DFT results

crystal & system & functional & remark & E_diss at 0 K [eV] \\
\hline
gas-phase dissociation IrMeF3⁻ → IrF3⁻ + CH3 & - & ωB97M-V//ωB97X-D3(BJ) & not checked against measurements; a ground state's spin is unsure & 2.97 \\
gas-phase fragmentation of the TiCl(OH)2⁻ anion to TiCl(OH)⁻ and neutral OH & - & ωB97M-V//ωB97X-D3(BJ) & not checked against measurements; a ground state's spin is unsure & 4.74 \\
gas-phase dissociation GaCl2(OtBu)⁻ → GaCl(OtBu) + Cl⁻ & - & ωB97M-V//ωB97X-D3(BJ) & not checked against measurements & 2.11 \\
N + H⁺ dissociation channel of gas-phase NH⁺ & - & ωB97M-V//ωB97X-D3(BJ) & not checked against measurements; a ground state's spin is unsure & 3.47 \\
gas-phase dissociation SiMe(OSiH3)⁺ → Si(OSiH3) + CH3⁺ & - & ωB97M-V//ωB97X-D3(BJ) & not checked against measurements & 5.05 \\
gas-phase dissociation WCl5(SMe2)⁺ → WCl5 + Me2S⁺ & - & ωB97M-V//ωB97X-D3(BJ) & not checked against measurements; far from the other functionals & 1.34 \\
fragmentation pathway [SnCl3(NiPr2)]⁺ → SnCl2(NiPr2) + [Cl]⁺ (gas phase) & - & ωB97M-V//ωB97X-D3(BJ) & not checked against measurements; the ion is at best metastable & 8.38 \\
gas-phase dissociation ZrCl(OEt)⁺ → ZrCl⁺ + OEt & - & ωB97M-V//ωB97X-D3(BJ) & not checked against measurements; a structure keeps a stray imaginary mode & 5.37 \\
gas-phase dissociation Ni(CO)2(CNMe)⁺ → Ni(CO)(CNMe)⁺ + CO & CNMe: methyl isocyanide & ωB97M-V//ωB97X-D3(BJ) & not checked against measurements; far from the other functionals; the double hybrid and the other functionals disagree & 0.83 \\
gas-phase dissociation MoO2Cl2(py)⁻ → MoOCl2(py)⁻ + O & py: pyridine & ωB97M-V//ωB97X-D3(BJ) & not checked against measurements; spin-contaminated & 6.03 \\
gas-phase dissociation AlMe(NHtBu)⁺ → Al(NHtBu)⁺ + CH3 & - & ωB97M-V//ωB97X-D3(BJ) & not checked against measurements & 3.73 \\
gas-phase dissociation Nb(NtBu)H2⁺ (rearranged) → NbH2 + NtBu⁺ (rearranged) & - & ωB97M-V//ωB97X-D3(BJ) & not checked against measurements; unsure, as CCSD(T) disagrees; a ground state's spin is unsure & 4.66 \\
the gas-phase dissociation Ru(EtCp)Et(CO)2⁻ → RuEt(CO)2⁻ + EtCp & - & ωB97M-V//ωB97X-D3(BJ) & not checked against measurements & 2.35 \\
RhF2(OH)⁻(g) → RhF(OH)⁻(g) + F(g) & - & ωB97M-V//ωB97X-D3(BJ) & not checked against measurements & 3.87 \\
the gas-phase dissociation NO3⁻ → NO2 + O⁻ & parent molecule: the neutral radical of the nitrato ligand & ωB97M-V//ωB97X-D3(BJ) & not checked against measurements & 4.63 \\
gas-phase dissociation WOCl4(PMe3)⁺ (in loosely held pieces) → WCl4(PMe3)⁺ + O & - & ωB97M-V//ωB97X-D3(BJ) & not checked against measurements & 4.33 \\